Calculated properties

tetragonal selenious anhydride (space group No. 135) was studied in r2SCAN+rVV10 shifted to the HSE06 gap, where its direct absorption onset at α = 1 μm⁻¹ equals 5.34 eV, its theoretical excess of the optical onset over the energy gap equals 0.28 eV, its direct absorption onset at α = 10 μm⁻¹ equals 5.49 eV, its optical absorption coefficient for vertical transitions at a wavelength of 589 nm equals 0.00 per μm and its maximum theoretical PV efficiency for a 0.5-micrometer-thick absorber (direct absorption only) equals 0.0 %.
Within r2SCAN+rVV10, monoclinic CsLa3CBr6 (space group No. 12) is found to have an electron density-of-states effective mass of 5.9 mₑ, a NC (300 K) of 3.6e+20 per cm³, an energy offset of the second conduction band from the first of 0.00 eV, a hole mass of 0.52 mₑ, a mdh* of 1.4 mₑ and a valence-band effective DOS at 300 K of 4e+19 per cm³.
Within HSE06 hybrid DFT, rhombohedral FeIn(BO3)2 (space group No. 148) is found to have a theoretical VBM–CBM gap of 3.72 eV.
Within r2SCAN+U, monoclinic Ba3YMo2O9 (space group No. 12) is found to have a hole eff. mass (b direction) of 5.1 mₑ and a hole effective mass along the a axis of 10 mₑ.